{"compound": "As4Ca2NiPd3", "space_group": "P-4m2", "method": "r²SCAN", "plasma frequency [eV]": 4.07, "rms Fermi velocity [×10⁵ m/s]": 5.17, "resistivity times mean free path [×10⁻¹⁶ Ω m²]": 16.7, "lowest plasma frequency [eV]": 3.33, "highest plasma frequency [eV]": 4.39, "resistivity times mean free path along best axis [×10⁻¹⁶ Ω m²]": 14.0}
{"compound": "CoCuHfTi", "space_group": "F-43m", "method": "r²SCAN", "plasma frequency [eV]": 3.92, "rms Fermi velocity [×10⁵ m/s]": 4.40, "resistivity times mean free path [×10⁻¹⁶ Ω m²]": 15.8, "spin polarisation of current [%]": 81}
{"compound": "CaMg2Sn3", "space_group": "Cmmm", "method": "r²SCAN", "plasma frequency [eV]": 6.89, "rms Fermi velocity [×10⁵ m/s]": 11.0, "resistivity times mean free path [×10⁻¹⁶ Ω m²]": 12.1, "lowest plasma frequency [eV]": 5.23, "highest plasma frequency [eV]": 7.85, "resistivity times mean free path along best axis [×10⁻¹⁶ Ω m²]": 9.88}
{"compound": "AgCu2SiS4", "space_group": "I-42m", "method": "r²SCAN", "plasma frequency [eV]": 1.95, "rms Fermi velocity [×10⁵ m/s]": 1.85, "resistivity times mean free path [×10⁻¹⁶ Ω m²]": 26.8, "lowest plasma frequency [eV]": 1.75, "highest plasma frequency [eV]": 2.05, "resistivity times mean free path along best axis [×10⁻¹⁶ Ω m²]": 24.4}